Compound & Space group & System & Functional & Remark & Result \\
\hline
3R-indium monoselenide & - & chlorine substituting for selenium, on the 3a site with 3 In neighbours at a mean 2.65 Å, with the pure elements as reservoirs & DFT-HSE06 & not checked against measurements & formation energy with Fermi level in mid gap 0.09 eV; most stable charge with Fermi level in mid gap 1 e; formation energy with Fermi level at valence band top (charge +1) -0.49 eV \\
model native oxide of Mo: a-MoO3, 4.1 OH nm⁻² & - & reaction C3H9OSi* + H* → C3H10OSi at a full inhibitor layer of (dimethylamino)trimethylsilane (bound by SiMe3(NMe2) + H* → SiC3H9* + C2H7N; 2.7 per nm²), 1.46 nm² cell & transition-state theory on rev-vdW-DF2//r2SCAN+rVV10 & r2SCAN+rVV10 missed its lab check on layers' densities and losses; an approximate top, which may be no true saddle; one patch of a glass that a learned potential made; the loss may only thin the layer; with estimated vibrations & log10 of the net rate per site in s⁻¹, ignoring competing reactions (150 °C) 1.1; log10 of the net rate per site in s⁻¹, ignoring competing reactions (250 °C) 3.5; log10 of the net rate per site in s⁻¹, ignoring competing reactions (350 °C) 5.1; log10 of the net rate per site in s⁻¹, ignoring competing reactions (450 °C) 6.3 \\
the gas-phase dissociative ionization e⁻ + CBrI → CI⁺ + Br + 2 e⁻ & - & - & PBE0-D3(BJ)//ωB97X-D3(BJ) & - & thermochemical threshold energy at 0 K 11.51 eV \\
formation of COOH* and H* from HCOOH* on the Mo(110) slab with Cp preadsorbed at a surface density of 2.3 nm⁻² & - & 1.75 nm² cell & r2SCAN+rVV10//rev-vdW-DF2 & the same calculation in rev-vdW-DF2 missed its lab check on clean surfaces' barriers; any barrier to entering the layer is left out & energy of the transition state relative to the gas-phase reactant -1.56 eV \\
amorphous In-Zn oxide (In:Zn = 1:5) & - & O atom (neighbours Zn at 1.90 Å (which has 4 O), Zn at 1.93 Å (4 O), Zn at 2.05 Å (4 O), In at 2.30 Å (5 O); 2.5 Å from the defect) at interstitial H (charge 0; as H on metal; nearest metals Zn at 1.8 Å, In at 2.0 Å, Zn at 2.8 Å, Zn at 2.9 Å and Zn at 3.0 Å) & LAK on r2SCAN geometries & a learned potential made the glass; the structure isn't a minimum in HSE06; this form is never the stable one in HSE06 & isotropic ¹⁷O hyperfine coupling -30.9 MHz; principal ¹⁷O hyperfine value (smallest in size) -18.4 MHz; principal ¹⁷O hyperfine value (middle in size) -18.5 MHz; principal ¹⁷O hyperfine value (largest in size) -55.7 MHz \\
clean (-111) surface of monoclinic HfO2 & - & ordered monolayer of the phosphonic acid C12H11O3P (R-PO(OH)2 → RPO3H* + H*, R = biphenyl-4-yl, H* on a surface anion), 2.29 molecules per nm², 1 per cell & optB88-vdW on rev-vdW-DF2 geometries & this kind of calculation missed its lab check; such changes were mostly too negative & change in work function on coating (the step in the vacuum level, with no band bending) -1.00 eV \\
gas-phase electron-impact dissociative ionization HfOI + e⁻ → I⁺ + HfO + 2e⁻ & - & - & ωB97M-V//ωB97X-D3(BJ) & not checked against measurements; includes a large, rough spin-orbit shift & thermochemical threshold energy at 0 K 12.93 eV \\
GaN (P63mc) with Te on 2.08% of the N sites (9.2×10²⁰ cm⁻³) & - & periodic array of neutral dopants, at the undoped r2SCAN lattice, no spin-orbit coupling & HSE06 on r2SCAN geometries & not checked against measurements & dopant scattering potential for electrons (rms matrix element times cell volume, between states 0.61 Å⁻¹ apart and 1.21 eV from the band edge) 110 eV Å³ \\
amorphous-phase Ga2O3 & - & Ga atom (neighbours O at 1.92, 1.96, 1.97, 2.09, 2.14 and 2.17 Å; nearest metal Ga at 3.08 Å; 4.97 Å from the defect) at interstitial H (charge 0; as a hydroxyl; nearest metals Ga at 2.4 Å, Ga at 2.6 Å, Ga at 2.6 Å, Ga at 3.2 Å and Ga at 3.2 Å) & LAK on r2SCAN geometries & a learned potential made the glass; this form is never the stable one in HSE06 & net s spin on the atom (in its PAW sphere) 0.011 electrons; net p spin on the atom (in its PAW sphere) 0.006 electrons; net d spin on the atom (in its PAW sphere) 0.001 electrons \\
bare Ru(0001) vs. a-SiO2 (4.1 OH/nm²) & - & initial uptake of dicarbonyl(cyclopentadienyl)(ethyl)ruthenium after the inhibitor (dimethylamino)trimethylsilane (100 Pa; a full layer wherever it stays), precursor at 10 Pa & transition-state theory on rev-vdW-DF2//r2SCAN+rVV10 (no better than guessing on published processes) & this method missed its lab check on sticking probabilities; first steps on ideal surfaces, not a film's selectivity; one patch of a glass that a learned potential made; the slab has a lower form; this approach missed its lab check on selectivity; uptake on Ru(0001) is rough; uptake on SiO2 may be too high & log10 of the uptake rate on Ru(0001) over that on SiO2 (150 °C) 32.0; log10 of the uptake rate on Ru(0001) over that on SiO2 (250 °C) 25.9 \\
cleavage of the IrF–O bond in gas-phase IrOF & - & - & CCSD(T)//ωB97X-D3(BJ) & not checked against measurements; some of this molecule's thresholds have a large triples correction; includes a large, rough spin-orbit shift & bond dissociation energy at 0 K 6.12 eV \\
Al2Ca & Fd-3m & Ca on Al's site & PBEsol + dilute-defect thermodynamics & not checked against measurements & effective (Arrhenius) formation energy at 300 °C (stoichiometric crystal) 1.64 eV; effective (Arrhenius) formation energy at 300 °C (0.2 at.% excess Al) 2.97 eV; effective (Arrhenius) formation energy at 300 °C (0.2 at.% excess Ca) 0.00 eV \\